MgCd₂ZnSe₄ in P3m1 by HSE06 hybrid DFT → calculated energy band gap 1.91 eV
LuScIn₄S₈ in C2/m, -3% biaxial strain in the (010) plane by HSE06 hybrid DFT → calculated energy band gap 0.00 eV